First-principles data

crystal, space group, method, remark, result
BiCoNbO₅, "Pbam, no. 55", r²SCAN+U, -, site magnetic moment (max.) 2.59 μB; magnetic polarization J 0.00 T; ferromagnetic stabilization energy relative to the lowest competing magnetic order -0.6 meV per magnetic atom
Ni₇O₈, "Fm3̄m, no. 225", DFT-r2SCAN, -, site magnetic moment (max.) 1.57 μB; magnetic polarization J 0.00 T; ferromagnetic stabilization energy relative to the lowest competing magnetic order -168 meV per magnetic atom
V2Fe3Ge3, P-31m, DFT-r2SCAN, -, site magnetic moment (max.) 2.87 μB; magnetic polarization J 0.86 T; magnitude of the spin polarization at the Fermi level 35 %
Ba6SrBi3F8, P4/mmm, r²SCAN+rVV10, -, site magnetic moment (max.) 0.28 μB; magnetic polarization J 0.00 T
GdTa₃O₆, "P6₃22, no. 182", DFT-r2SCAN, the magnetic order is undecided, site magnetic moment (max.) 6.85 μB; magnetic polarization J 0.63 T; ferromagnetic stabilization energy relative to the lowest competing magnetic order 0.0 meV per magnetic atom
Cu₂NiSiO₄, "P2/m, no. 10", r²SCAN+U, -, site magnetic moment (max.) 1.66 μB; magnetic polarization J 0.00 T; ferromagnetic stabilization energy relative to the lowest competing magnetic order -7 meV per magnetic atom
Zr₄TiAlSi₂N, "C2/m, no. 12", DFT-r2SCAN, -, site magnetic moment (max.) 0.41 μB; magnetic polarization J 0.00 T; magnitude of the spin polarization at the Fermi level 0.00 %; ferromagnetic stabilization energy relative to the lowest competing magnetic order -12 meV per magnetic atom
Co₃Si₂P₄, "P2₁/c, no. 14", DFT-r2SCAN, the magnetic order is undecided, site magnetic moment (max.) 0.43 μB; magnetic polarization J 0.10 T; magnitude of the spin polarization at the Fermi level 85 %; ferromagnetic stabilization energy relative to the lowest competing magnetic order 4 meV per magnetic atom